Simulation summary

In₄Ga₃As₄Sb₃ (No. 160) (under 6 GPa pressure) was studied in DFT-PBEsol, where its volume equals 25.9 Å³/atom.

VTa₂HfC₃ (No. 160) (+1% biaxial strain parallel to (0001)) was studied in DFT-r2SCAN, where its volume equals 12.3 Å³/atom.